First-principles data

| Formula | Symmetry | System | Theory | Remark | Isotropic ²⁷Al hyperfine coupling a [MHz] | Axial ²⁷Al hyperfine coupling b (A∥ = a + 2b) [MHz] |
|---|---|---|---|---|---|---|
| alpha-Al2O3 | - | Rh dopant on an Al site (RhAl), charge -1, spin 1/2, about C1 symmetry, nucleus: Al with 6 O at 1.82 to 2.03 Å, 2.76 Å from the atom with the most spin | HSE | the isotropic part lacks core polarization | -4.55 | 0.73 |
| wurtzite AlN | P63mc | complex formed by a Ga dopant on an Al site and a Zn dopant on an Al site (GaAl–ZnAl), charge 0, spin 1/2, about Cs symmetry, nucleus: Al with 4 N at 1.87 to 1.90 Å, 1.9 Å from the atom with the most spin, mean of 2 alike | HSE | the isotropic part lacks core polarization | -23.6 | 1.06 |